Calculated properties

Formula & Case & Theory & Remark & Result \\
\hline
antipolar orthorhombic (Pbca) ZrO2 with Al on 12.5% of the cation sites and compensating vacancies on 3.12% of the O sites, with the dopants clustered on neighbouring sites & Zr28Al4O62 supercell, zero stress & r2SCAN meta-GGA & not checked against measurements & shortest pseudocubic lattice parameter 5.001 Å; middle pseudocubic lattice parameter 5.030 Å; max(apc, bpc, cpc) 5.231 Å \\
elementary step CHCCHCCHO* + O* → CHCCHCCO* + OH* on Rh(100) & - & r2SCAN+rVV10//rev-vdW-DF2 & the same calculation in rev-vdW-DF2 missed its lab check & E_act vs. separately adsorbed reactants 1.62 eV \\